Simulation summary

## Sc₄SiSe₃ [I4/mmm, no. 139]
GGA-PBEsol results
D(E) averaged from about 0.4 eV below to about 0.4 eV above EF: 0.397 states/eV per atom

## Pd₇Au₆Sn₃ [P4/mmm, no. 123], Cᵢ⁰ center, 32-atom cell
TASK results
D(E) averaged from about 0.4 eV below to about 0.4 eV above EF: 0.320 states/eV per atom

## CaCoGa₄ [P2₁/m, no. 11], Ir_Co center, 1 in 4
HISS results
D(E) averaged from about 0.4 eV below to about 0.4 eV above EF: 0.345 states/eV per atom

## Ag₂La₄HgSn [Pmmm, no. 47]
optB88-vdW results
D(E) averaged from about 0.4 eV below to about 0.4 eV above EF: 1.008 states/eV per atom

## Th2Al2C3 [Pnnm], La substituting for Th, 1 in 8
HSE06 results
D(E) averaged from about 0.4 eV below to about 0.4 eV above EF: 0.145 states/eV per atom

## L10 AuCu
rMS-RPBEl results
D(E) averaged from about 0.4 eV below to about 0.4 eV above EF: 0.297 states/eV per atom

## Ga₂Al₄N₃As₃ [P3m1, no. 156], Si_Al center (next to 4 As), 1 in 12
r2SCAN+SOC results
D(E) averaged from about 0.4 eV below to about 0.4 eV above EF: 0.114 states/eV per atom

## B2 PdAl [Pm3̄m, no. 221], Ga_Pd center, 6.25% Ga
HSE06 results
D(E) averaged from about 0.4 eV below to about 0.4 eV above EF: 0.250 states/eV per atom

## SrAg2InGa [Imm2], neutral Sr vacancy, 25-atom cell
GGA-PBEsol results
D(E) averaged from about 0.4 eV below to about 0.4 eV above EF: 0.460 states/eV per atom

## IrPt₄Pd₃ [C2/m, no. 12], V_Pd⁰ center (next to 4 Pd and 8 Pt), 32-atom cell
r²SCAN results
D(E) averaged from about 0.4 eV below to about 0.4 eV above EF: 1.349 states/eV per atom

## Sr₂MgGa₃Al₄ [C222, no. 21]
r²SCAN results
D(E) averaged from about 0.4 eV below to about 0.4 eV above EF: 0.240 states/eV per atom

## Ta3Nb3W2C4 [P3m1], neutral C vacancy (next to 6 Ta), 48-atom cell
BEEF-vdW results
D(E) averaged from about 0.4 eV below to about 0.4 eV above EF: 0.437 states/eV per atom

## TaRhNi₂ [Amm2, no. 38]
HSE12 results
D(E) averaged from about 0.4 eV below to about 0.4 eV above EF: 0.242 states/eV per atom

## W2ReO9 [Cmmm], neutral Re-on-W antisite, 24-atom cell
r²SCAN results
D(E) averaged from about 0.4 eV below to about 0.4 eV above EF: 0.248 states/eV per atom

## Co₅Ni₆Cu [Cmmm, no. 65], Fe_Co center (site 2 of 3), 1 in 15
GGA-PBEsol results
D(E) averaged from about 0.4 eV below to about 0.4 eV above EF: 1.081 states/eV per atom
spin polarization around the Fermi energy: -66.84 %
total magnetization of the cell: 37.72 Bohr magnetons
largest atomic spin magnetic moment: 2.666 Bohr magnetons

## Pt2Au2Mg3Ag [R-3m]
BEEF-vdW results
remark: doubtful
D(E) averaged from about 0.4 eV below to about 0.4 eV above EF: 0.401 states/eV per atom

## TaRe₃S₄Te₄ [R3m, no. 160]
mBEEF results
D(E) averaged from about 0.4 eV below to about 0.4 eV above EF: 0.357 states/eV per atom

## AuGeAs₂ [I4̄2d, no. 122], Ag_Au center, 1 in 8
GGA-PBEsol results
D(E) averaged from about 0.4 eV below to about 0.4 eV above EF: 0.413 states/eV per atom

## FeMn2S4 [Cm], neutral S vacancy (site 2 of 3), 28-atom cell
r²SCAN results
D(E) averaged from about 0.4 eV below to about 0.4 eV above EF: 0.449 states/eV per atom
spin polarization around the Fermi energy: -4.81 %
total magnetization of the cell: 2.085 Bohr magnetons
largest atomic spin magnetic moment: 4.219 Bohr magnetons

## ZrTi₅N₆ [P4/mmm, no. 123], V_N⁰ center (site 2 of 4), 48-atom cell
r²SCAN results
D(E) averaged from about 0.4 eV below to about 0.4 eV above EF: 0.423 states/eV per atom

## Zr2PtSi2 [Immm], neutral Pt-on-Si antisite, 35-atom cell
WC results
D(E) averaged from about 0.4 eV below to about 0.4 eV above EF: 0.562 states/eV per atom

## TaNb₇N₅ [Amm2, no. 38], V_Nb⁰ center (site 4 of 4), 26-atom cell
r2SCAN+SOC results
D(E) averaged from about 0.4 eV below to about 0.4 eV above EF: 0.436 states/eV per atom

## Zr4VCN4 [Cm]
optB88-vdW results
D(E) averaged from about 0.4 eV below to about 0.4 eV above EF: 0.403 states/eV per atom

## Ag15InSn4 [P4/mmm], neutral O interstitial, 40-atom cell
r²SCAN results
D(E) averaged from about 0.4 eV below to about 0.4 eV above EF: 0.307 states/eV per atom